Calculated properties

[hybrid DFT (HSE06)] orthorhombic La2NCl3(011) surface (Ibam), outermost layer La, subsurface Cl, from the bulk band edges: E_vac − E_VBM = 5.43 eV
[r²SCAN with HSE06 band edges] triclinic Ag10Si4O13 (P-1), vacant Ag site (Va(Ag)), Wyckoff position 2i (0.21, 0.17, 0.56) (remark: further charges may be stable): transition level ε(0/-1) measured from the VBM = 0.82 eV, transition level ε(0/-1) measured down from the CBM = 0.81 eV